w-AlN:Lu with Lu at 4.17% of cation sites, unstressed single-domain crystal, disorder represented by a single Al$_{46}$Lu$_2$N$_{48}$ quasirandom cell; r2SCAN+rVV10; frozen-ion piezoelectric stress coefficient e33 -0.45 C/m2; internal-strain contribution to the piezoelectric constant e33 2.02 C/m2; clamped-ion elastic constant C33 457 GPa
polar orthorhombic (Pca21) ZrO2 with Al on 6.25% of the cation sites and compensating vacancies on 1.56% of the O sites, (001) film at 0% biaxial strain, one quasi-random Zr30Al2O63 cell, single domain, axis 1 the long one and 3 along the polarization as counted from fluorite; r2SCAN+rVV10; frozen-ion piezoelectric stress coefficient e33 0.56 C/m2; internal-strain contribution to the piezoelectric constant e33 -1.90 C/m2; clamped-ion elastic constant C33 437 GPa